Simulation summary

* TiCo7 [P-6m2], +0.75% biaxial strain parallel to (0001): DFT-PBEsol (remark: doubtful) density of states within about 0.2 eV of the Fermi energy 1.090 states/eV per atom, spin polarization around the Fermi energy -55.66 %, maximum site-projected spin moment 1.497 Bohr magnetons, elastic strain energy 1.669 meV/atom, mean in-plane stress σ_∥ (positive = tensile) 3.248 GPa
* Ba4TiRuO8 [Cmmm], -1% uniaxial strain along [010]: hybrid DFT (HSE06) magnetic moment per atom 0.14 μB/atom